First-principles data

hybrid DFT (HSE06) predicts that Nb substituting for Mo adjacent to V_S in free-standing monolayer 2H-MoS2 (remark: not checked against measurements) has a pairing energy for neutral pair from neutral constituents (positive if bound) of 0.30 eV.